DFT results

Compound; Space group; System; Theory; Remark; Result
Fe4As4Te3Se; P1, No. 1; -; DFT-HSE06; -; ΔE_mix vs. P21/c FeAsTe and P21/c FeAsSe 15.82 meV atom⁻¹
AuPd4Pt3; C2/m, No. 12; neutral Au antisite on the Pd site (AuPd) (next to 3 Au, 4 Pd and 5 Pt), 32-atom cell; DFT-PBEsol; -; mean density of states in a window of roughly ±0.4 eV centred on EF 1.441 states/eV per atom
Ba4Zr3O10; I4/mmm; P substituting for O (site 3 of 4), 1 in 20; DFT-r2SCAN; doubtful; theoretical width of the largest electronic gap close to EF 2.159 eV
In3Sc2N5(11-20); R3m, No. 160; 5.2 Å film; optPBE-vdW; doubtful: it includes the strain energy of another functional's geometry; surface energy 1.61 J/m2
CsSbF4; C2, No. 5; -; DFT-PBEsol; -; incompressibility 15 GPa
AgInGa2; P4/mmm; Li substituting for Ag, 1 in 8; DFT-HSE06; doubtful; substitution energy -0.55 eV
Bi2PdCa6; P-62m, No. 189; -; DFT-HSE06; doubtful: it includes the strain energy of another functional's geometry; E_form -0.74 eV atom⁻¹
AgScAs2; -; (101)-oriented film, about 11 Å thick (on the ordered crystal's own axes), with Pd for the outermost Ag; DFT-HSE06; -; theoretical band gap 0.00 eV
CdHg4Zn3S8; P3m1; neutral Hg vacancy (site 3 of 4), 48-atom cell, from the pure elements; PET-OMat-S (machine-learned potential); -; defect formation enthalpy ΔHf 1.99 eV
Ag2GeS3; Cmc2_1, No. 36; Sn-for-Ge substitution (SnGe), 1 in 6; DFT-r2SCAN; -; "cell length a 11.90 angstrom; length of lattice vector b 7.048 angstrom; length of lattice vector c 6.496 angstrom; mean dopant–neighbour distance over the 4 closest atoms 2.422 angstrom; relative change in mean atomic volume 1.520 %"
Mg4MnSTe4; I-4; (100) surface, 14.7 Å film; DFT-PBEsol; -; surface energy 0.62 J/m2
K2SrCr2O8; R-3m; -; DFT-HSE06; -; E_form -2.02 eV atom⁻¹
SnPb3O6; R-3, No. 148; -; DFT-HSE06; -; theoretical minimum vertical band gap 2.555 eV
BaSr2Ti3O9; P4/mmm; neutral O vacancy (site 4 of 4), 30-atom cell, from the pure elements; DFT-PBEsol; doubtful: the cell's symmetry or starting geometry may have kept it from a lower structure; defect formation enthalpy ΔHf 5.34 eV
Al7Ga5(100); C2/m, No. 12; 6.6 Å film; DFT-HSE06; doubtful: it includes the strain energy of another functional's geometry; surface energy 0.62 J/m2
AuK2Cs3As2; -; (11-20)-oriented film, about 9 Å thick (on the ordered crystal's own axes), with In for the outermost Au; rev-vdW-DF2; -; work function 2.69 eV